Task: estimate the harmonic transition-state theory on r2SCAN+rVV10//rev-vdW-DF2 result for RhF6* + Si* -> RhF5* + SiF* on Rh (111) (remark: the same calculation in rev-vdW-DF2 missed its lab check on barriers; the energy of spin polarization is rev-vdW-DF2's; the slab's lower magnetic state isn't used).
Answer: common logarithm of the rate constant of the forward reaction in s⁻¹ per site, at 200 °C and unit coverages 12.6, common logarithm of the rate constant of the forward reaction in s⁻¹ per site, at 300 °C and unit coverages 12.6, common logarithm of the rate constant of the forward reaction in s⁻¹ per site, at 400 °C and unit coverages 12.6 and log10 kb (s⁻¹ per site, unit coverages) at 300 °C -16.7

Task: estimate the GGA-PBEsol result for a single Co adatom on Mo(100) (remark: the same calculation in r2SCAN+rVV10 missed its lab check on metal adatoms; functionals disagree on its spin).
Answer: Eb of the adatom relative to the free atom (negative = bound) -5.671 eV

Q: What does LDA on r2SCAN+rVV10 geometries give for ferroelectric orthorhombic (Pca2_1) HfO2(111) sandwiched between short-circuited Ir(111) electrodes (6 cation planes thick, fcc Ir strained to fit the film, abrupt single-domain model, polarization counted from cubic fluorite) (remark: the same calculation in HSE06 missed its lab check)?
A: The electron Schottky barrier height with polarization pointing away from the interface is 2.03 eV, the φBn at the interface where P points from the film into the electrode is 2.16 eV, the hole barrier height for polarization directed away from the interface is 2.23 eV and the φBp at the interface where P points from the film into the electrode is 2.11 eV.

Task: estimate the r2SCAN+rVV10 result for Co(CO)3(NO) adsorbed on bare CoSi2(111), ending in a Si-Co-Si trilayer (coverage 0.91 per nm², intact) (remark: at best metastable, as a reacted form is lower in r2SCAN+rVV10).
Answer: shortest bond length between an Co atom of the adsorbate and an Si atom of the surface 2.35 Å, shortest bond length between an N atom of the adsorbate and an Co atom of the surface 1.88 Å, shortest bond length between an N atom of the adsorbate and an Si atom of the surface 1.87 Å, shortest bond length between an O atom of the adsorbate and an Si atom of the surface 1.76 Å, largest Δr(N–O) upon adsorption 0.286 Å and largest Δr(Co–N) upon adsorption 0.284 Å